Computed values

compound; space group; method; result
intermetallic V₂Mo₃; R3̄m, rhombohedral; MACE-MPA-0 (machine-learned potential); incompressibility 280 GPa
ordered TaW₀.₅Mo₁.₅; Amm2, orthorhombic; PET-MAD-S 1.6 (machine-learned potential); heat of formation -0.1 eV atom⁻¹